Calculated properties

| crystal | space group | system | method | remark | average DOS within approximately ±0.2 eV of the Fermi level [states/eV per atom] |
|---|---|---|---|---|---|
| rhombohedral Bi | R-3m | - | optB86b-vdW | doubtful | 0.045 |
| TiZrHfN3 | No. 44 | (010)-oriented surface, film 6.7 angstroms in thickness | r2SCAN+rVV10 | - | 0.325 |
| ZrHfSe2Te2 | No. 6 | - | LDA | - | 0.220 |
| HfWO4 | P4/mmm | (101) surface, 8.6 Å film | PBEsol | - | 0.555 |